Computed values

A neutral aluminum antisite on the indium site (site 2 of 5) in In5Al3P7Sb (Pm) (cell size N_atoms = 32) was studied in HSE06, where its calculated widest band gap in the vicinity of the Fermi level equals 1.463 eV and its calculated E_gap (HOMO-LUMO) equals 1.463 eV.